First-principles data

At the rev-vdW-DF2 level, P-precovered Ir(111) (5.0 P per nm²) with adsorbed IrH(PF3)3 (1.61 nm² surface supercell) shows a d(Ir_ads–P_surf), shortest of 2.29 Å, a length of the longest Ir-P bond within the adsorbed species of 2.25 Å, a length of the longest F-P bond within the adsorbed species of 1.58 Å and an Ir–H bond length in the adsorbate of 1.64 Å.